Calculated properties

crystal; system; method; remark; result
(2×1) Si(100) with one hydrogen atom chemisorbed on each atom of the surface dimers; "etch step (*Si)2(*SiH)SiH + HCl(g) → (*Si)2SiHCl + *SiH2 (HCl breaking the Si-Si dimer bond; biaxially strained by +2%), supercell cross-section 1.23 nm²"; RPBE//r2SCAN+rVV10; not checked against measurements; "reactant adsorption energy (negative if bound) 0.06 eV; product energy minus the sum of the isolated reactant energies -0.49 eV"
Si0.5Ge0.5(100)-(2×1), with one H on each dimer atom; "etch step (*Si)SiF3 + HF(g) → *SiH + SiF4(g) (HF breaking the last Si-Si back bond; once the site has reacted with 2 HF), at a site where one Si atom starts bonded to F at 1.58, F at 1.59, F at 1.59, Si at 2.33 Å, 1.22 nm² cell"; ωB97M-V//r2SCAN+rVV10; "not checked against measurements; one random arrangement of the alloy"; "adsorption energy before reaction (negative if bound) -0.28 eV; overall reaction energy, separated reactants to separated products -1.50 eV; reaction energy before product desorption, relative to the separated reactants -1.80 eV; E_des of the gaseous product 0.30 eV"
hydroxylated (101) surface of α-cristobalite SiO2 with 4.9 single silanol groups nm⁻²; "etch step (*NH)3SiF + HCl(g) → (*NH)2SiClF + *NH2 (HCl breaking the Si-N back bond; NH in place of three of the site's O neighbours), 1.63 nm^2 surface supercell"; r2SCAN+rVV10; not checked against measurements; "adsorption energy before reaction (negative if bound) -0.49 eV; reaction energy with the separated reactants as the zero of energy 0.14 eV; lowest reaction energy found among the sites, separated reactants to product -0.19 eV"